First-principles data

According to LAK on r2SCAN geometries, an O vacancy (charge +1; the missing O was bonded to 2 In and 1 Ga; nearest metals Ga at 1.3 Å, In at 1.9 Å, In at 2.7 Å, Ga at 3.3 Å and Zn at 3.6 Å) in low-density amorphous structure of InGaZnO₄ at 5.53 grams per cubic centimetre (remark: not checked against measurements; a learned potential made the glass; this form is never the stable one in HSE06) has a standard deviation of the full EPR spectrum due to In, Ga and H hyperfine splittings of 186.6 mT, an rms EPR linewidth ΔB_rms (whole pattern, In, Ga and H hyperfine structure, top-contributing nucleus left out) of 37.5 mT and a PR_spin (fraction of cell, ≈170 atoms) of 0.055.
At the HSE06 on r2SCAN geometries level, an O vacancy (charge +1; the missing O was bonded to 2 In and 2 Zn; nearest metals Zn at 1.9 Å, In at 2.0 Å, In at 2.5 Å, Zn at 3.0 Å and Ga at 3.4 Å) in In-Ga-Zn oxide (amorphous, 1:1:2 metal atomic ratio) (remark: not checked against measurements; a learned potential made the glass; this form is never the stable one in HSE06) shows a standard deviation of the full EPR spectrum due to In, Ga and H hyperfine splittings of 337.0 mT, an rms EPR linewidth ΔB_rms (whole pattern, In, Ga and H hyperfine structure, top-contributing nucleus left out) of 18.6 mT and a PR_spin (fraction of cell, ≈160 atoms) of 0.042.
At the LAK on r2SCAN geometries level, an O vacancy holding two H (charge +1; as H2; the missing O was bonded to 2 Ga and 2 Zn; nearest metals Ga at 1.9 Å, Zn at 2.4 Å, Zn at 3.0 Å, Zn at 3.0 Å and Ga at 3.1 Å) in amorphous ternary oxide containing gallium and zinc in a mole ratio of 1 to 1 (remark: not checked against measurements; a learned potential made the glass; this form is never the stable one in HSE06) shows a standard deviation of the full EPR spectrum due to In, Ga and H hyperfine splittings of 55.8 mT, an rms EPR linewidth ΔB_rms (whole pattern, In, Ga and H hyperfine structure, top-contributing nucleus left out) of 10.9 mT and a PR_spin (fraction of cell, ≈160 atoms) of 0.048.
According to HSE06 on r2SCAN geometries, an O vacancy (charge +1; the missing O was bonded to 2 In and 1 Ga; nearest metals Ga at 2.0 Å, In at 2.1 Å, In at 2.2 Å, Ga at 3.7 Å and In at 3.7 Å) in amorphous In-Ga oxide (In:Ga = 1:1) (remark: not checked against measurements; a learned potential made the glass; this form is never the stable one in HSE06) has a standard deviation of the full EPR spectrum due to In, Ga and H hyperfine splittings of 121.9 mT, an rms EPR linewidth ΔB_rms (whole pattern, In, Ga and H hyperfine structure, top-contributing nucleus left out) of 65.3 mT and a PR_spin (fraction of cell, ≈180 atoms) of 0.064.
At the HSE06 on r2SCAN geometries level, an O vacancy (charge +1; the missing O was bonded to 1 Ga and 3 Zn; nearest metals Ga at 1.7 Å, Zn at 1.9 Å, Zn at 2.2 Å, Zn at 2.7 Å and Zn at 3.3 Å) in amorphous ternary oxide containing gallium and zinc in a mole ratio of 1 to 5 (remark: not checked against measurements; a learned potential made the glass; the structure isn't a minimum in HSE06; this form is never the stable one in HSE06) shows a standard deviation of the full EPR spectrum due to In, Ga and H hyperfine splittings of 20.3 mT, an rms EPR linewidth ΔB_rms (whole pattern, In, Ga and H hyperfine structure, top-contributing nucleus left out) of 0.2 mT and a PR_spin (fraction of cell, ≈150 atoms) of 0.064.
At the HSE06 on r2SCAN geometries level, interstitial H (charge 0; as a hydroxyl; nearest metals Ga at 2.4 Å, Ga at 2.6 Å, Ga at 2.6 Å, Ga at 3.2 Å and Ga at 3.2 Å) in Ga₂O₃ in the amorphous state (remark: not checked against measurements; a learned potential made the glass; this form is never the stable one in HSE06) shows a standard deviation of the full EPR spectrum due to In, Ga and H hyperfine splittings of 101.0 mT, an rms EPR linewidth ΔB_rms (whole pattern, In, Ga and H hyperfine structure, top-contributing nucleus left out) of 10.5 mT and a PR_spin (fraction of cell, ≈180 atoms) of 0.024.
At the LAK on r2SCAN geometries level, an O vacancy (charge +1; the missing O was bonded to 2 In and 2 Ga; nearest metals Ga at 1.7 Å, In at 2.0 Å, In at 2.4 Å, Ga at 2.5 Å and Ga at 3.4 Å) in amorphous In-Ga oxide (In:Ga = 1:2) (remark: not checked against measurements; a learned potential made the glass; this form is never the stable one in HSE06) shows a standard deviation of the full EPR spectrum due to In, Ga and H hyperfine splittings of 113.9 mT, an rms EPR linewidth ΔB_rms (whole pattern, In, Ga and H hyperfine structure, top-contributing nucleus left out) of 45.8 mT and a PR_spin (fraction of cell, ≈180 atoms) of 0.049.
At the r²SCAN level, interstitial H (charge 0; as H on metal; nearest metals Zn at 1.7 Å, In at 2.5 Å, Ga at 2.6 Å, In at 2.7 Å and In at 2.7 Å) in In-Ga-Zn oxide (amorphous, 2:1:1 metal atomic ratio) (remark: not checked against measurements; a learned potential made the glass; this form is never the stable one in HSE06) shows a standard deviation of the full EPR spectrum due to In, Ga and H hyperfine splittings of 20.3 mT, an rms EPR linewidth ΔB_rms (whole pattern, In, Ga and H hyperfine structure, top-contributing nucleus left out) of 13.7 mT and a PR_spin (fraction of cell, ≈170 atoms) of 0.037.
According to HSE06 on r2SCAN geometries, an O vacancy holding one H (charge 0; as H on metal; the missing O was bonded to 1 In, 1 Ga and 2 Zn; nearest metals In at 1.7 Å, In at 2.2 Å, In at 2.3 Å, Zn at 2.9 Å and Ga at 3.4 Å) in In-Ga-Zn oxide (amorphous, 4:2:3 metal atomic ratio) (remark: not checked against measurements; a learned potential made the glass; this form is never the stable one in HSE06) has a standard deviation of the full EPR spectrum due to In, Ga and H hyperfine splittings of 252.8 mT, an rms EPR linewidth ΔB_rms (whole pattern, In, Ga and H hyperfine structure, top-contributing nucleus left out) of 62.2 mT and a PR_spin (fraction of cell, ≈170 atoms) of 0.053.
According to LAK on r2SCAN geometries, interstitial H (charge 0; as H on metal; nearest metals Zn at 1.9 Å, Ga at 2.7 Å, Ga at 3.0 Å, Ga at 3.2 Å and Zn at 3.4 Å) in amorphous In-Ga-Zn oxide (In:Ga:Zn = 1:2:1) (remark: not checked against measurements; a learned potential made the glass; the structure isn't a minimum in HSE06; this form is never the stable one in HSE06) has a standard deviation of the full EPR spectrum due to In, Ga and H hyperfine splittings of 20.8 mT, an rms EPR linewidth ΔB_rms (whole pattern, In, Ga and H hyperfine structure, top-contributing nucleus left out) of 2.3 mT and a PR_spin (fraction of cell, ≈170 atoms) of 0.019.
According to r²SCAN, an O vacancy (charge +1; the missing O was bonded to 3 In and 1 Ga; nearest metals Ga at 1.9 Å, In at 2.3 Å, In at 2.6 Å, In at 2.6 Å and Ga at 3.2 Å) in amorphous In-Ga-Zn oxide (In:Ga:Zn = 1:4:1) (remark: not checked against measurements; a learned potential made the glass; this form is never the stable one in HSE06) has a standard deviation of the full EPR spectrum due to In, Ga and H hyperfine splittings of 101.3 mT, an rms EPR linewidth ΔB_rms (whole pattern, In, Ga and H hyperfine structure, top-contributing nucleus left out) of 63.9 mT and a PR_spin (fraction of cell, ≈170 atoms) of 0.063.
At the r²SCAN level, an O vacancy holding one H (charge 0; as H on metal; the missing O was bonded to 3 In; nearest metals In at 2.0 Å, In at 2.1 Å, In at 2.1 Å, Ga at 3.5 Å and In at 3.8 Å) in amorphous In-Ga-Zn oxide (In:Ga:Zn = 3:1:1) (remark: not checked against measurements; a learned potential made the glass; it may ionize in a larger cell; this form is never the stable one in HSE06) shows a standard deviation of the full EPR spectrum due to In, Ga and H hyperfine splittings of 464.3 mT, an rms EPR linewidth ΔB_rms (whole pattern, In, Ga and H hyperfine structure, top-contributing nucleus left out) of 34.5 mT and a PR_spin (fraction of cell, ≈170 atoms) of 0.039.